Simulation summary

| compound | symmetry | theory | hole mass (harmonic mean over directions) [m_e] | shear modulus (Hill average) [GPa] | Young's modulus (Hill average) [GPa] | elastic constant C11 [GPa] | elastic constant C12 [GPa] |
|---|---|---|---|---|---|---|---|
| ordered ZnSe0.5Te0.5 | I-42d | PBEsol | 0.221 | 26.30 | 68.38 | 79.32 | 45.68 |